Computed values

Crystal, Space group, Theory, Result
K₂NbO₄H, Pc, PBE0, net magnetization 0.00 μ_B/atom
shcherbinaite (vanadium pentoxide), -, r²SCAN, net magnetization 0.00 μ_B/atom
SrRa₂F₆, Immm, HSE, calculated E_g (direct) 8.01 eV; ρ 6.05 g/cc; E_compound − E_competing phases 23 meV atom⁻¹
SnTlRh₄Mg₂, I4₁/amd, r²SCAN, volume per atom 15.8 Å³ per atom
Mg₂NaAs₂H, P4mm, GGA-PBE, ΔE_f -0.39 eV atom⁻¹
NbBeRbO₄, P2₁, "r²SCAN, of the electrons alone, at long wavelengths", index of refraction 1.744; double refraction 0.049
strontium disulfide, I4/mcm, HSE06+D3, net magnetization 0.00 μ_B/atom
BeKBO₃, Cc, r²SCAN+rVV10, min ω_opt(Γ) 42 cm⁻¹; ω_max(Γ) with LO–TO splitting 1430 cm⁻¹
RhPS, Pca2₁, r²SCAN, net magnetization 0.00 μ_B/atom
Ni₆Cs₄Sb₃As₃, P6̄m2, r²SCAN+rVV10, net transport spin polarization along the majority-spin direction 0.0 %; root mean square Fermi velocity 3.31 10⁵ m/s; minimum plasma frequency over all directions 0.63 eV; ρ_0λ 31.2 10⁻¹⁶ Ω m²; resistivity–mean free path product along the most favorable axis 11.1 10⁻¹⁶ Ω m²; ρλ along the worst axis 325.7 10⁻¹⁶ Ω m²
RhCaGeH, P4/nmm, r²SCAN, net magnetization 0.00 μ_B/atom
N₂H₈PdCl₄, P422, HSE06+D3, calculated bandgap energy 3.26 eV